Simulation summary

Within r²SCAN, MgSi10N14 (space group P21/m) is found to have a theoretical band gap of 2.80 eV.
Within HSE06, Al2Rh4O9 (space group P-3c1) is found to have a theoretical band gap of 3.29 eV.
CaMgSn (space group F-43m) was studied in HSE06, where its theoretical band gap equals 0.97 eV.
Within HSE06, Mg4HfN4 (space group P2/m) is found to have a theoretical band gap of 2.31 eV.
Within HSE06, ordered Mg0.5Cd0.5Sb2 (space group F222) is found to have a theoretical band gap of 1.04 eV.
Within HSE06, PtGeTe (space group Pca21) is found to have a theoretical band gap of 0.35 eV.
Within HSE06, CaGa2O4 (space group P21/c) is found to have a theoretical band gap of 4.71 eV.
TlTaWO6 (space group Ima2) was studied in HSE06, where its theoretical band gap equals 4.68 eV.
In4AsSe (space group P-3m1) was studied in r²SCAN+rVV10, where its theoretical band gap equals 0.00 eV.
Within optB86b-vdW, YSbTe4 (space group P4mm) is found to have a theoretical band gap of 0.00 eV.
Within r²SCAN, Fe8OsAl6Si9 (space group P-1) is found to have a theoretical band gap of 0.22 eV.
GeAsP (space group Pbam) was studied in HSE06, where its theoretical band gap equals 1.96 eV.
SbAsTe2S (space group P3m1) was studied in HSE06 with spin-orbit coupling, where its theoretical band gap equals 0.52 eV.
Within r²SCAN, Sr2Ti3O8 (space group Cmm2) is found to have a theoretical band gap of 2.06 eV.
KYMg4Se6 (space group P-3m1) was studied in r²SCAN, where its theoretical band gap equals 2.59 eV.
KHoS2 (space group R-3m) was studied in r²SCAN+rVV10 (remark: 4f levels left out), where its theoretical band gap equals 2.66 eV.
Sr3Ti2Ge(BO3)6 (space group P-1) was studied in DD-RSH-CAM with spin-orbit coupling, where its theoretical band gap equals 7.15 eV.
Within HSE06, Lu2Mg3Ti2GeO12 (space group I41/acd) is found to have a theoretical band gap of 5.58 eV.
ScSiS3 (space group P-31m) was studied in HSE06, where its theoretical band gap equals 1.93 eV.
Within r²SCANh, Mg2Ga2(CN2)5 (space group P-1) is found to have a theoretical band gap of 3.97 eV.
Within HSE06, PbCu9Cd3Sb3S13 (space group R3) is found to have a theoretical band gap of 2.16 eV.
Within HSE06, CdSn2O5 (space group Cmcm) is found to have a theoretical band gap of 2.14 eV.
ordered K0.25Na2.75AlF6 (space group R3) was studied in r²SCAN, where its theoretical band gap equals 7.69 eV.
Within HSE06+D3, Al2O (space group Fmmm) is found to have a theoretical band gap of 0.00 eV.
Within HSE06, MgPdO3 (space group C2/m) is found to have a theoretical band gap of 2.96 eV.
Within DD-RSH-CAM with spin-orbit coupling, ZnGa4Se5 (space group P-3m1) is found to have a theoretical band gap of 1.91 eV.
Within HSE06, BiScSe3 (space group R3m) is found to have a theoretical band gap of 1.51 eV.
Within HSE06, cubic BAs (space group F-43m) is found to have a theoretical band gap of 1.83 eV. When it is measured, the band gap is 1.81 eV (cubic).
Mg3Cd5SbN (space group P3m1) was studied in r²SCAN, where its theoretical band gap equals 0.00 eV.
Cs2Rb8Cr11Te16 (space group P1) was studied in r²SCAN, where its theoretical band gap equals 0.98 eV.
LuZn2Hf2F15 (space group C222) was studied in PBE0, where its theoretical band gap equals 9.29 eV.
Within r²SCAN, Sc3Zr2N5 (space group I4/mmm) is found to have a theoretical band gap of 0.00 eV.